{"compound": "Mg2SnSiN4", "space_group": "I-4", "system": "neutral Si interstitial, 32-atom cell", "method": "HSE06@PBE", "calculated widest gap in the density of states around E_F [eV]": 1.734, "calculated energy gap between occupied and unoccupied states [eV]": 1.734}